A neutral missing Zr atom (VZr) (site 2 of 2) in Zr3Pd12In (P4/mmm) (32-atom cell, from the pure elements) was studied in r2SCAN meta-GGA, where its formation energy E_f equals 4.99 eV.
A neutral Se vacancy (site 9 of 9) in Hf4SnSe9Te (Cm) (30-atom cell, from the pure elements) was studied in r2SCAN+rVV10 (remark: doubtful: it includes the strain energy of another functional's geometry), where its formation energy E_f equals 3.37 eV.
Neutral H at an interstitial site (H_i) in Ca2AgIn5 (I4/mmm) (32-atom cell, from the pure elements) was studied in r2SCAN+D3(BJ)-ATM (remark: doubtful: a reported test of magnetic order or of stability may not show what is said of it), where its formation energy E_f equals 0.12 eV.
A neutral Ag-on-Sc antisite defect (AgSc) (next to 7 Ag, 1 Ir and 6 Sc) in Sc6IrAg5 (Immm) (24-atom cell, from the pure elements) was studied in r2SCAN meta-GGA, where its formation energy E_f equals 0.81 eV.
A neutral C-on-N antisite defect (C_N) (site 2 of 3) in Ti4V2C3N3 (P3m1) (48-atom cell, from the pure elements) was studied in GAM (remark: doubtful: it includes the strain energy of another functional's geometry), where its formation energy E_f equals 1.36 eV.
Within r2SCAN+SOC, a neutral missing Ag atom (VAg) (site 1 of 4) in Sr3Ag8Sn (Cm) (36-atom cell, from the pure elements) (remark: doubtful: it includes the strain energy of another functional's geometry) is found to have a formation energy E_f of 0.12 eV.
Within BLYP, a neutral missing Te atom (VTe) (site 5 of 5) in a sheet of ordered Sb2S0.5Te2.5 (20-atom cell, from the pure elements) (remark: doubtful: it includes the strain energy of another functional's geometry) is found to have a formation energy E_f of 0.83 eV.
A neutral O interstitial in ZnIn2 (Fm-3m) (24-atom cell, Zn-rich) was studied in r2SCAN+rVV10, where its formation energy E_f equals -1.60 eV.
A neutral Ti-on-Te antisite defect (TiTe) in Na2TiTeO6 (R-3) (40-atom cell, from the pure elements) was studied in r2SCAN meta-GGA, where its formation energy E_f equals -3.08 eV.
A neutral missing In atom (VIn) (site 1 of 2) in In2NAs (Pmc21) (32-atom cell, from the pure elements) was studied in HSE06 hybrid DFT (remark: doubtful: it includes the strain energy of another functional's geometry), where its formation energy E_f equals 4.19 eV.
Within BLYP, a neutral missing Mg atom (VMg) (14-fold site) in Mg3Ag7Ga2 (I4/mmm) (24-atom cell, from the pure elements) (remark: doubtful: it includes the strain energy of another functional's geometry) is found to have a formation energy E_f of 0.59 eV.
Within DFT-LDA, neutral Kr at an interstitial site (Kr_i) in H4CoO2Br2 (C2/m) (27-atom cell, from the pure elements) (remark: doubtful: it includes the strain energy of another functional's geometry) is found to have a formation energy E_f of 0.97 eV.
A neutral Sc vacancy (6-fold site) in Sc3Al3N2O6 (C2/m) (28-atom cell, from the pure elements) was studied in HSE06 hybrid DFT, where its formation energy E_f equals 10.37 eV.
Within DFT (PBEsol), a neutral missing Al atom (VAl) (site 4 of 4) in Rh2Ni5Al7 (P2/m) (28-atom cell, from the pure elements) is found to have a formation energy E_f of 2.66 eV.
Within DFT (PBEsol), a neutral S interstitial in InCoTiS3 (P21/m) (36-atom cell, from the pure elements) is found to have a formation energy E_f of 0.21 eV.
Within PET-OMat-S (machine-learned potential), a neutral missing N atom (VN) in antiperovskite Ca3TlN (40-atom cell, from the pure elements) is found to have a formation energy E_f of 1.47 eV.